Simulation summary

When F on O's site next to a vacancy of Sn in rutile SnO2 (P42/mnm) (charge -3, atom: Sn with 5 O at 1.93 to 2.11 Å and 1 F at 2.08 Å, 2.1 Å from the defect) is calculated with PBEsol ΔSCF on r2SCAN geometries (remark: such values missed their lab check, which had only other elements), the core-level Sn 3d binding-energy shift (relative to the perfect crystal) is -0.96 eV.